Crystal; Symmetry; System; Method; Remark; Result
HfSe2 (hafnium(IV) selenide); No. 166; -; HSE06+D3(BJ); -; lowest zone-center optical phonon frequency (negative if imaginary) 108.6 1/cm
In4AlGaN6; Pm; +1% uniaxial strain along [100]; DFT-r2SCAN; -; lowest zone-center optical phonon frequency (negative if imaginary) 78.39 1/cm
BiAlF6; No. 148; at 16 GPa; DFT-r2SCAN; -; lowest zone-center optical phonon frequency (negative if imaginary) 75.46 1/cm
Rh2PdSi2; P4/mbm; -; DFT-HSE06; -; lowest zone-center optical phonon frequency (negative if imaginary) 53.27 1/cm
Y2PdGe; Amm2; -; DFT-PBEsol; -; "lowest zone-center optical phonon frequency (negative if imaginary) 92.32 1/cm; electron-phonon coupling constant λ 0.278; conduction-electron mean free path at 300 K 5.617 nm"
NbRh; P4/mmm; -0.8% biaxial strain in the (100) plane; BEEF-vdW; -; lowest zone-center optical phonon frequency (negative if imaginary) 153.8 1/cm
Be2PdO4; No. 65; -; DFT (LDA); -; "lowest zone-center optical phonon frequency (negative if imaginary) -373.3 1/cm; average electronic part of the relative permittivity 5.800; zero-frequency electronic refractive index (directional average) 2.408"
BeZnTe2; No. 122; -; PET-OMat-S+D3(BJ) (machine-learned potential); -; "lowest zone-center optical phonon frequency (negative if imaginary) 62.94 1/cm; mean phonon thermal conductivity κ_ph at a temperature of 300 K 15.47 W/(m K); κ_L perpendicular to c at 300 K 16.00 W/(m K); κ_ph ∥ c at 300 K 14.40 W/(m K); average lattice thermal conductivity of the isotopically pure crystal at 300 K 16.30 W/(m K)"
Zr2CoSi2; No. 71; on the lattice of Zr2PdSi2; DFT-HSE06; -; lowest zone-center optical phonon frequency (negative if imaginary) 146.6 1/cm
CaIrRuSn2; No. 119; -; DFT (LDA); -; lowest zone-center optical phonon frequency (negative if imaginary) 60.43 1/cm
Co2RhAl3; No. 65; on the lattice of Ru2RhAl3; DFT-r2SCAN; -; lowest zone-center optical phonon frequency (negative if imaginary) 135.3 1/cm
TiV2Rh9; No. 164; -; DFT-r2SCAN; -; lowest zone-center optical phonon frequency (negative if imaginary) 98.28 1/cm
MoAlSb; No. 107; -; DFT-PBEsol; -; lowest zone-center optical phonon frequency (negative if imaginary) 185.3 1/cm
CdY2Ag; No. 123; +2.4% biaxial strain in the (001) plane, other dimensions held; DFT-PBEsol; doubtful: differences from other cells or methods may come from unequal k-meshes, smearings or other settings; lowest zone-center optical phonon frequency (negative if imaginary) 71.09 1/cm
CaMgAu2; No. 123; +3.6% shear strain between [100] and [001]; HISS; -; lowest zone-center optical phonon frequency (negative if imaginary) 58.66 1/cm
RbTe; No. 55; -; DFT-r2SCAN; -; lowest zone-center optical phonon frequency (negative if imaginary) 26.67 1/cm
K2AgSbO4; I-4; -; DFT-r2SCAN; -; lowest zone-center optical phonon frequency (negative if imaginary) -30.94 1/cm
Bi2OSe2; No. 12; on the lattice of Bi2OS2; rVV10; -; lowest zone-center optical phonon frequency (negative if imaginary) 37.01 1/cm
Gd3GaO; No. 221; -3.6% uniaxial strain along [001]; MACE-MPA-0 (machine-learned potential); not the ground state; lowest zone-center optical phonon frequency (negative if imaginary) 75.56 1/cm
LaPdSiN; No. 129; -; DFT-HSE06; -; lowest zone-center optical phonon frequency (negative if imaginary) 105.8 1/cm
Ga2Si2S3O3; No. 1; -; SevenNet-0 (machine-learned potential); -; lowest zone-center optical phonon frequency (negative if imaginary) 85.16 1/cm
PdPt5; C2/m; -; DFT-PBEsol; -; lowest zone-center optical phonon frequency (negative if imaginary) 84.00 1/cm
ZrAg5O3; No. 157; -; DFT-PBEsol; -; lowest zone-center optical phonon frequency (negative if imaginary) 54.03 1/cm
In5GaSb5As; P3m1; -; MACE-MPA-0 (machine-learned potential); -; lowest zone-center optical phonon frequency (negative if imaginary) 22.71 1/cm
Ga5AlP4Sb2; No. 25; -; DFT-r2SCAN; -; lowest zone-center optical phonon frequency (negative if imaginary) 53.46 1/cm
Sr2Ge4Te5S; No. 12; -; DFT-PBEsol; -; lowest zone-center optical phonon frequency (negative if imaginary) -105.1 1/cm
NOCl (Tilden's reagent); No. 14; at 6 GPa; PET-MAD-S 1.6+D3(BJ) (machine-learned potential); -; lowest zone-center optical phonon frequency (negative if imaginary) 78.98 1/cm
BaIrRhC2; No. 119; -; DFT-HSE06; -; lowest zone-center optical phonon frequency (negative if imaginary) 47.77 1/cm
Ca2HfTaSb4; No. 10; -; DFT-PBEsol; -; lowest zone-center optical phonon frequency (negative if imaginary) 34.17 1/cm
Sr2SiS4; No. 11; -; DFT-HSE06; -; lowest zone-center optical phonon frequency (negative if imaginary) -41.93 1/cm
zinc metagermanate ilmenite; -; -; DFT-r2SCAN; -; "lowest zone-center optical phonon frequency (negative if imaginary) 132.4 1/cm; mean phonon thermal conductivity κ_ph at a temperature of 300 K 9.983 W/(m K); κ_L perpendicular to c at 300 K 11.27 W/(m K); κ_ph ∥ c at 300 K 7.419 W/(m K); average lattice thermal conductivity of the isotopically pure crystal at 300 K 10.17 W/(m K)"
TiRuAgPt; No. 47; -; DFT-PBEsol; -; lowest zone-center optical phonon frequency (negative if imaginary) 102.1 1/cm